Simulation summary

Si(110) with adsorbed H covering the rest of the surface, band of the rock of SiH3 bonded to Si (2 modes per cell) at the reacting site after the step Si2H6(g) → Si2H5* + H* (at two bonded surface atoms (bare Si and bare Si)), lateral cell size 1.3 nm²; r2SCAN+rVV10 (remark: not checked against measurements; the product may have lower forms); integrated IR absorption intensity per cell, polarised along the surface normal: 12 km/mol
monoclinic HfO2(001) surface after amination, with 3.8 bridging NH2 per nm² and 3.8 bridging OH per nm², band of the symmetric N-H stretch of NH2 bonded to two Hf (2 modes per cell) at the reacting site before the step N-H* + MoO2Cl2 → N-MoO2Cl* + HCl, lateral cell size 1.1 nm²; rev-vdW-DF2 (remark: not checked against measurements); integrated IR absorption intensity per cell, polarised along the surface normal: 2.7 km/mol
α-cristobalite SiO2(101) with a single-silanol density of 4.9 nm⁻², band of the Si-O stretch of OH bonded to Hf and Si (one mode per cell) at the reacting site after the step O-HfBr3* + NH3 → O-HfBr2(NH2)* + HBr (earlier: HfBr4 binds at O-H and loses Br as HBr), lateral cell size 1.6 nm²; HSE06-D3(BJ) (remark: not checked against measurements; the product may have lower forms); integrated IR absorption intensity per cell, polarised along the surface normal: 54 km/mol
hydroxyl-terminated hexagonal La2O3(0001) with a surface OH density of 10.0 nm⁻², band of the bend of OH bonded to three La (mixed with the bend of OH bonded to Hf and two La; the 3rd highest in wavenumber of 3 such; 6 modes per cell) at the reacting site after the step O-H* + HfCl4 → O-HfCl3* + HCl, lateral cell size 1.2 nm²; DFT (PBEsol) (remark: not checked against measurements; one of several forms of this termination; the product may have lower forms; less sure, as it couples to atoms that were held); integrated IR absorption intensity per cell, polarised along the surface normal: 6.9 km/mol
hydroxylated (0001) surface of α-Al2O3 at a bridging OH coverage of 15.3 nm⁻², band of the bend of OH bonded to two Al (mixed with the bend of OH bonded to two Al and Ru; the lower in wavenumber of 2 such; one mode per cell) at the reacting site after the step O-H* + Ru(EtCp)2 → O-Ru(EtCp)* + EtCpH, lateral cell size 1.4 nm²; DFT (PBEsol) (remark: not checked against measurements; the product may have lower forms; less sure, as it couples to atoms that were held); integrated IR absorption intensity per cell, polarised along the surface normal: 0.3 km/mol
Ru(0001), with a quarter layer of O in hcp hollows (2×2), band of the symmetric W-F stretch of F bonded to Ru and W (one mode per cell) at the reacting site after the step WF6 → WF5* + F*, 1.0 nm² cell; r2SCAN+rVV10 (remark: not checked against measurements; the product may have lower forms); integrated IR absorption intensity per cell, polarised along the surface normal: 31 km/mol
GaN(10-10), with one NH2 on each top Ga and one H on each top N, band of the symmetric C-H stretch of CH3 bonded to Si (3 modes per cell) at the reacting site after the step N-H* + SiMe3(NMe2) → N-SiMe3* + HNMe2, 1.0 nm² cell; r2SCAN+rVV10 (remark: not checked against measurements; the product may have lower forms); integrated IR absorption intensity per cell, polarised along the surface normal: 4.1 km/mol
clean AlN(10-10), band of the antisymmetric Al-N stretch of N bonded to three Al and Si (mixed with the skeletal bend at Al bonded to four N; the higher in wavenumber of 2 such; 2 modes per cell) at the reacting site after the step SiMe3(NMe2) → SiMe3* + NMe2*, lateral cell size 0.9 nm²; r2SCAN+rVV10 (remark: not checked against measurements; the product may have lower forms); integrated IR absorption intensity per cell, polarised along the surface normal: 0.0 km/mol
adsorbate-free Mo(110), band of the umbrella of CH3 bonded to O (one mode per cell) at the reacting site before the step OMe* → H2C=O* + H* (earlier: OMe is adsorbed alone), lateral cell size 1.1 nm²; rev-vdW-DF2 (remark: not checked against measurements); integrated IR absorption intensity per cell, polarised along the surface normal: 3.4 km/mol
bare Al(111), band of the antisymmetric Si-C stretch of CH3 bonded to Si (mixed with the rock of CH3 bonded to Si; 2 modes per cell) at the reacting site after the step SiMe3(NMe2) → SiMe3* + NMe2*, 1.1 nm² cell; rev-vdW-DF2 (remark: not checked against measurements; the product may have lower forms); integrated IR absorption intensity per cell, polarised along the surface normal: 0.0 km/mol
a-InGaZnO4 with 6.9 surface OH sites per nm², band of the Ga-O stretch of O bonded to Ga and Mo (mixed with the Mo-O stretch of O bonded to Ga and Mo; one mode per cell) at the reacting site after the step O-MoO2Cl* + H2O → O-MoO2(OH)* + HCl (earlier: MoO2Cl2 binds at O-H and loses Cl as HCl), lateral cell size 1.2 nm²; rev-vdW-DF2 (remark: not checked against measurements; one small patch, and a learned potential made the glass; the product may have lower forms); integrated IR absorption intensity per cell, polarised along the surface normal: 9.7 km/mol
H-terminated Ge(100)-(2×1) (one H per dimer atom), band of the antisymmetric Si-C stretch of CH3 bonded to Si (mixed with the rock of CH3 bonded to Si; 2 modes per cell) at the reacting site after the step Ge-H* + SiMe3(NMe2) → Ge-SiMe3* + HNMe2, lateral cell size 1.3 nm²; r2SCAN+rVV10 (remark: not checked against measurements; the product may have lower forms); integrated IR absorption intensity per cell, polarised along the surface normal: 0.5 km/mol
adsorbate-free Cu(111), band of the bend of CH bonded to two C and Cu (mixed with the C-C stretch of CH bonded to two C and Cu; the 4th highest in wavenumber of 8 such; 2 modes per cell) at the reacting site after the step RuCp2 → Ru(C5H5)* + C5H5*, lateral cell size 0.9 nm²; rev-vdW-DF2 (remark: not checked against measurements; the product may have lower forms); integrated IR absorption intensity per cell, polarised along the surface normal: 0.2 km/mol
Si0.5Ge0.5(100) with OH on the Si atom and H on the Ge atom of every dimer, alternating sides along the row, band of the Si-O stretch of OH bonded to Si (mixed with the motion of the slab's own bonds; bend of OH bonded to Si; 2 modes per cell) at the reacting site after the step O-H* + HfCl4 → O-HfCl3* + HCl, lateral cell size 1.2 nm²; rev-vdW-DF2 (remark: not checked against measurements; one random arrangement of the alloy; the product may have lower forms); integrated IR absorption intensity per cell, polarised along the surface normal: 0.1 km/mol
(0001) face of beta-Si3N4 carrying 6.0 NH2 sites and 6.0 NH sites per nm², band of the free N-H stretch of weakly hydrogen-bonded NH2 bonded to Si (one mode per cell) at the reacting site before the step N-HfCl2(NH2)* + NH3 → N-HfCl(NH2)2* + HCl (earlier: HfCl4 binds at N-H and loses Cl as HCl, then NH3 replaces the grafted group's Cl with NH2, releasing HCl), lateral cell size 1.5 nm²; DFT (PBEsol) (remark: not checked against measurements); integrated IR absorption intensity per cell, polarised along the surface normal: 2.0 km/mol
O/Ir(111) at θ = 1/4 ML, fcc hollow sites, (2×2), band of the wag of CH2 bonded to C and Ir (one mode per cell) at the reacting site after the step Ru(EtCp)2 → C14H17Ru* + H* (Ru(EtCp)2 dissociates at a C-H bond of an ethyl's CH3), lateral cell size 1.0 nm²; DFT (PBEsol) (remark: not checked against measurements; the product may have lower forms); integrated IR absorption intensity per cell, polarised along the surface normal: 0.0 km/mol